Calculated properties

1. initially clean RuAl(110) after adsorption of 16.0 O atoms per nm², lateral cell area of 1.00 nm²: r2SCAN+rVV10 (remark: a rebuilt layer, which a real surface needn't reach; from a provisional projection; r2SCAN+rVV10's magnetism here may be an artefact) mean oxygen–aluminum ICOHP for added oxygen that is 3-fold coordinated by aluminum and sits over 0.6 Å below at least one of those atoms -5.45 eV, ICOBI_avg(O–Al) for introduced O bound to 3 Al (the highest of them more than 0.6 Å above that O) 0.51